DFT results

With r2SCAN+rVV10, we obtain for the reaction AsH3(g) + H* → AsH2* + H2(g) (exchange with a surface group; the two bonds swap partners) at a surface Sn atom next to Ge on H-covered Ge(001)-2×1 (2.56 nm² cell) a TS distance between the As and Sn atoms that become bonded of 3.14 angstrom, a d(H–H) at the TS (bond formed) of 0.93 angstrom, a R(As-H) in the transition-state geometry, bond broken of 1.84 angstrom, a R(Sn-H) in the transition-state geometry, bond broken of 2.07 angstrom and a lower bound on ν‡ (imaginary mode, absolute value) of 708 cm^-1.